When a (100) slab of ScAlGe (~8 Å thick, indexed on the ordered crystal's axes) is calculated with DFT-HSE06, the E_vac − E_F is 3.2 eV.
When a (11-20)-oriented MgZr2N surface [R3m] (9.8 Å thin film) is calculated with TASK, the E_vac − E_F is 2.7 eV.
When the (001) surface of Sc5Co2 [C2/c] (15.8 Å film) is calculated with SOGGA, the E_vac − E_F is 3.4 eV.
In the lab, HfB2 (P6/mmm) shows a work function of 3.6 eV (298 K). We ran v2-sregTM on a (10-11)-oriented hexagonal hafnium diboride surface (19.2 Å thin film) and found that its E_vac − E_F is 4.4 eV.
When the (100) surface of Ca6Zn5Sn [Immm] (7.7 Å film) is calculated with OFR2, the E_vac − E_F is 3.2 eV.
When a (1 0 0)-oriented La2SbTe3 surface [P4/nmm] (11.1 Å thin film) is calculated with DFT-r2SCAN, the E_vac − E_F is 4.8 eV.
When a (1 0 0)-oriented Sn2HgBi2 surface [P4/mbm] (4.3 Å thin film) is calculated with DFT-PBEsol, the E_vac − E_F is 4.0 eV.
When a (1 0 0)-oriented SnHgS2 surface [P-1] (3.7 Å thin film) is calculated with DFT-r2SCAN, the E_vac − E_F is 5.7 eV.
We ran SOGGA on a (11-20)-oriented Zr2Pd3NiAl2 surface [P3m1] (10.5 Å thin film) and found that its E_vac − E_F is 4.3 eV.
We ran DFT-HSE06 on a (1 0 1)-oriented Mo4Rh5Zn surface [P4/mmm] (8.1 Å thin film) and found that its E_vac − E_F is 4.2 eV.
We ran DFT-r2SCAN on a (11-20)-oriented Zr3Ta2AlC2 surface [P3m1] (6.3 Å thin film) and found that its E_vac − E_F is 3.2 eV.
When a (1 0 0)-oriented BaIrRhSi2 surface [I-4m2] (8.2 Å thin film) is calculated with WC, the E_vac − E_F is 3.8 eV.
When a (0 0 1)-oriented Ba3Pd4Zn4 surface [I-43m] (7.9 Å thin film) is calculated with DFT-PBEsol, the E_vac − E_F is 3.8 eV.
We ran optB88-vdW on a (1 1 0)-oriented Hf2MnRh surface [P4/mmm] (4.5 Å thin film) and found that its E_vac − E_F is 3.6 eV.
When the (100) surface of RuCu5 [C2/m] (3.8 Å film) is calculated with DFT-r2SCAN, the E_vac − E_F is 4.8 eV.
When a (0 0 1)-oriented Ni3Cu4 surface [C2/m] (10.4 Å thin film) is calculated with r²SCAN+rVV10, the E_vac − E_F is 4.5 eV.
When a (110) slab of SrTl (with a thickness of about 8 Å) is calculated with DFT-HSE06, the E_vac − E_F is 3.2 eV.
We ran v2-sregTM on a (1 0 0)-oriented YPt2Si surface [Pnma] (10.9 Å thin film) and found that its E_vac − E_F is 4.8 eV.
We ran DFT-HSE06 on a (0 0 1)-oriented Nb2O2F3 surface [C2/c] (13.4 Å thin film) and found that its E_vac − E_F is 4.1 eV.
We ran DFT-PBEsol on a (11-20)-oriented Co2NiAl surface [R3m] (5.1 Å thin film) and found that its E_vac − E_F is 4.4 eV.
We ran r²SCAN+D4 on the (010) surface of La6CuSe5 [C2/m] (19.1 Å film) and found that its E_vac − E_F is 2.6 eV.
We ran DFT-PBEsol on a (0 0 1)-oriented NiSeS surface [P213] (11.3 Å thin film) and found that its E_vac − E_F is 4.9 eV.
When a (11-20)-oriented Mg4Pd3Au surface [R-3m] (11.2 Å thin film) is calculated with DFT-PBEsol, the E_vac − E_F is 4.2 eV.
We ran r²SCAN+SOC on a (0 1 0)-oriented Ir2Rh3 surface [P21/m] (3.8 Å thin film) and found that its E_vac − E_F is 5.3 eV.
We ran DFT-PBEsol on a (0 1 0)-oriented La6Co2N surface [C2/m] (5.7 Å thin film) and found that its E_vac − E_F is 2.6 eV.
When a (0 1 0)-oriented Zr6C2O surface [Pnnm] (8.5 Å thin film) is calculated with DFT-HSE06, the E_vac − E_F is 2.8 eV.
When a (1 1 0)-oriented YPdAuIn surface [F-43m] (7.2 Å thin film) is calculated with DFT-r2SCAN, the E_vac − E_F is 3.8 eV.
When a (10-10)-oriented WCo5 surface [P-62m] (7.5 Å thin film) is calculated with DFT-r2SCAN (remark: doubtful), the E_vac − E_F is 4.5 eV.
We ran DFT-PBEsol on a (100) slab of TiAu (around 14 angstroms thick, outermost gold swapped out for copper) and found that its E_vac − E_F is 4.1 eV.
We ran DFT-HSE06 on a (11-20)-oriented CaPdZnGa surface [R3m] (8.7 Å thin film) and found that its E_vac − E_F is 3.8 eV.
We ran r²SCAN+SOC on a (1 0 0)-oriented TiTa2NbC4 surface [I-4m2] (6.6 Å thin film) and found that its E_vac − E_F is 3.4 eV.
We ran DFT-r2SCAN on a (101) slab of Ti3Ir2Pt (t_film ≈ 11 Å, surface ∥ parent {301}_tet) and found that its E_vac − E_F is 4.2 eV.